Computed values

When In2Ga3P5 (space group Imm2) is calculated with PBE, the volume is 23.0 Å3/atom.
When a neutral Te vacancy (3-fold site) in rhombohedral Sb2Te3 (space group R-3m) (under +3% of biaxial strain in the (0001) plane, 35-atom cell, Te-rich) is calculated with PBEsol+D3(BJ) (remark: doubtful: it includes the strain energy of another functional's geometry), the E_f is 2.13 eV.
We ran LDA on Sn3GaZr5 (space group P63/mcm) and found that its formation energy per atom is -0.75 eV atom⁻¹.
When SnGeO4 (space group Pnc2) is calculated with rigid-ion Morse (force field), the volume is 10.6 Å3/atom.
When GaSe (phase not stated) is measured, the formation enthalpy is -145 kJ/mol, or -0.7514 eV/atom (single crystal, 298.15 K, combustion and synthesis calorimetry). When delta-gallium selenide is calculated with LDA (remark: doubtful: it includes the strain energy of another functional's geometry), the formation energy per atom is -0.53 eV atom⁻¹.
Experimentally, ZnO (zincite, P63mc) has a formation enthalpy of -83.7 kcal/mol (298 K). When ZnO (space group F-43m) is calculated with SevenNet-l3i5 (machine-learned potential), the formation energy per atom is -1.43 eV atom⁻¹.
We ran HSE06@PBE on a (010)-oriented alpha-HGaO2 surface (space group Pnma) (6.0 Å thick layer) and found that its EA is 4.01 eV.
When TiNbAlC (space group P-6m2) is calculated with rSCAN, the mean density of states in a window of roughly ±0.4 eV centred on E_F is 0.321 states/eV per atom.
When a (110)-oriented half-Heusler SnAuSc surface (11.3 Å thick layer) is calculated with r2SCAN, the work function Φ is 4.21 eV.
When a two-dimensional (2D) nanosheet of NbScS2Se2 (space group C2/m) (1L nanosheet) is calculated with PBE+D3(BJ), the mean density of states in a window of roughly ±0.2 eV centred on E_F is 0.176 states/eV per atom.
When a sheet of Sb2SeTe2 (space group R3m) (3 layers) is calculated with optB88-vdW, the energy of cleavage is 0.47 J/m2.
We ran revPBE on the (11-20) surface of TaNbMo3 (space group R3m) (6.8 Å film) and found that its mean density of states in a window of roughly ±0.2 eV centred on E_F is 1.099 states/eV per atom.